{"formula": "InAl3B2As6", "sg": "P3m1", "xc": "PBEsol", "remark": "without LO-TO splitting", "ω_max(Γ) [1/cm]": 614}
{"formula": "Ti2WPd3Ge3", "sg": "Amm2", "xc": "PBEsol", "remark": "without LO-TO splitting", "ω_max(Γ) [1/cm]": 277}
{"formula": "RbIF6", "sg": "R-3", "xc": "PBEsol", "remark": "without LO-TO splitting", "ω_max(Γ) [1/cm]": 558}
{"formula": "Ag2CdSiSe4", "sg": "I-42m", "case": "under uniaxial strain of -1% in the [001] direction", "xc": "B3LYP+SOC", "remark": "without LO-TO splitting", "ω_max(Γ) [1/cm]": 391}
{"formula": "Sc6O", "sg": "P-31m", "case": "at a pressure of 2 GPa", "xc": "HSE06", "remark": "without LO-TO splitting", "ω_max(Γ) [1/cm]": 359}
{"formula": "weberite-type La3TaO7", "sg": "Cmcm", "case": "-2% uniaxial strain along [010]", "xc": "r2SCAN", "remark": "without LO-TO splitting", "ω_max(Γ) [1/cm]": 838}
{"formula": "YNi3Au2", "sg": "P6/mmm", "case": "using the YNi3Cu2 cell parameters", "xc": "PBEsol", "remark": "without LO-TO splitting", "ω_max(Γ) [1/cm]": 385}
{"formula": "Pb3MgGeTe5", "sg": "R3m", "case": "on the lattice of Pb3MgSnTe5", "xc": "PBEsol", "remark": "without LO-TO splitting", "ω_max(Γ) [1/cm]": 195}
{"formula": "La2AsTe", "sg": "P4/mmm", "case": "using the La2AsSe cell parameters", "xc": "HSE06", "remark": "without LO-TO splitting", "ω_max(Γ) [1/cm]": 206}
{"formula": "SiCl3", "sg": "R-3", "case": "at a pressure of 4 GPa", "xc": "HSE06+D3", "remark": "without LO-TO splitting", "ω_max(Γ) [1/cm]": 650}
{"formula": "CdPbSeTe", "sg": "P3m1", "case": "at a pressure of 3 GPa", "xc": "r2SCAN+D3(BJ)", "remark": "without LO-TO splitting", "ω_max(Γ) [1/cm]": 184}
{"formula": "TaPt2", "sg": "I4/mmm", "xc": "rev-vdW-DF2", "remark": "without LO-TO splitting", "ω_max(Γ) [1/cm]": 181}
{"formula": "HfRuFeAl", "sg": "F-43m", "xc": "PBEsol", "remark": "without LO-TO splitting", "ω_max(Γ) [1/cm]": 305}
{"formula": "Sc3Ru2Cu", "sg": "P4/mmm", "xc": "PBEsol", "remark": "without LO-TO splitting", "ω_max(Γ) [1/cm]": 313}
{"formula": "In2ZrF6", "sg": "C2/m", "case": "-2% uniaxial strain along [100]", "xc": "r2SCAN", "remark": "without LO-TO splitting", "ω_max(Γ) [1/cm]": 582}
{"formula": "Ga4NPAs2", "sg": "Pm", "xc": "r2SCAN", "remark": "without LO-TO splitting", "ω_max(Γ) [1/cm]": 556}